amorphous InGaZnO4, reaction Ga-O + H2 → Ga-H + H-O of one molecule with one Ga-O bond, at one 2.01 Å bond picked as typical, with the attacked Ga bonded to 5 O, and the leaving O to 2 Ga and 2 Zn at angles of 89°, 106° and 126° to the bond | r²SCAN+rVV10 (remark: barely checked against measurements; a learned potential made the glass; other bonds change too; probably about 0.2 eV too low, to judge by coupled cluster on molecules; the search is unsure in glasses with a metal; reducing the cations instead may be far more favourable) | E_TS (vs. free gas + empty glass) 2.03 eV | reaction barrier measured from the molecule's most stable state beside the bond 0.23 eV
amorphous phase of In-Ga-Zn-O with 5:1:3 cation stoichiometry, Zn atom (bonded to 5 O; to 4 O without the defect; 3.96 Å from the defect) at interstitial H (charge -1; as H on metal; nearest metals In at 2.0 Å, In at 2.1 Å, In at 2.3 Å, Zn at 2.8 Å and Ga at 3.4 Å) | LAK on r²SCAN geometries (remark: such values missed their lab check; a learned potential made the glass; usually not the lowest form at this charge) | ⁶⁷Zn quadrupole coupling constant (C_Q) -11.1 MHz
Si₀.₅Ge₀.₅(100) with OH on each dimer's Si and H on its Ge, on alternate sides of the row, with adsorbed AlCl₃, non-dissociative adsorption, θ = 0.82 nm⁻² | ωB97M-V//r²SCAN+rVV10 (remark: not checked against measurements; one random arrangement of the alloy; counts from the monomer, though the vapour can be largely dimers) | E_slab+ads − E_slab − E_ads,free -1.96 eV
β-Si₃N₄(0001) with a NH₂ coverage of 6.0 nm⁻² and a NH coverage of 6.0 nm⁻², etch step (*N)2(*NH)SiF + HCl(g) → (*N)(*NH)SiClF + *NH (HCl breaking the Si-N back bond (to *N)), 1.50 nm² surface cell | r²SCAN+rVV10 (remark: the saddle covers only a later part of the step) | Si-Cl separation at the saddle point (bond formed in the reaction) 2.34 Å | N-H separation at the saddle point (bond formed in the reaction) 1.02 Å | interatomic Cl-H distance in the activated complex (bond cleaved by the reaction) 3.45 Å | interatomic Si-N distance in the activated complex (bond cleaved by the reaction) 2.58 Å | lower-bound estimate of the imaginary harmonic frequency at the transition state 189 cm^-1
Σ3 asymmetric tilt GB in fcc Rh, (11 11 1̄) plane of one grain facing (115) of the other, tilt axis [11̄0] | DFT (PBEsol) (remark: not checked against measurements; the cut leaves faces that lie above the crystal's plain ones) | separation work 5.07 J m-2
Zr(NEtMe)4 adsorbed on fluorinated monoclinic ZrO2(-111), with 18.0 F per nm², coverage 0.75 per nm², intact | r²SCAN+rVV10 (remark: the surface is metastable, as it has a lower form; a bond of the surface opens) | length of the shortest adsorbate-to-surface N-Zr bond 2.27 Å | length of the shortest adsorbate-to-surface Zr-F bond 2.39 Å | largest Δr(Zr–N) upon adsorption 0.146 Å | largest Δr(C–N) upon adsorption 0.036 Å | largest Δr(C–H) upon adsorption 0.019 Å
amorphous SiO₂ film surface with an areal OH density of 4.1/nm², RuO4 adsorbed on a full inhibitor layer of CF3COOH (bound by CF3COOH + OH* → C2O2F3* + H2O; 3.4 per nm²), less one molecule per cell,, 1.45 nm² supercell | HSE06-D3(BJ)//r²SCAN+rVV10 (remark: not checked against measurements; one patch of a glass that a learned potential made; the slab has a lower form) | molecular E_ads, negative for exothermic adsorption -0.51 eV
amorphous Al₂O₃ film surface with an areal OH density of 7.2/nm², reaction CHO2* + H* → HCOOH at a full inhibitor layer of HCOOH (bound by HCOOH + OH* → CHO2* + H2O; 4.5 per nm²), 1.11 nm² supercell | transition-state theory on rev-vdW-DF2//r²SCAN+rVV10 (remark: r2SCAN+rVV10 missed its lab check on layers' densities and losses; one patch of a glass that a learned potential made; other bonds change too; the loss may only thin the layer; the slab has a lower form) | log10 of the net turnover frequency in s⁻¹ at 150 °C, neglecting competing reactions 1.9 | log10 of the net turnover frequency in s⁻¹ at 250 °C, neglecting competing reactions 4.2 | log10 of the net turnover frequency in s⁻¹ at 350 °C, neglecting competing reactions 5.7 | log10 of the net turnover frequency in s⁻¹ at 450 °C, neglecting competing reactions 6.7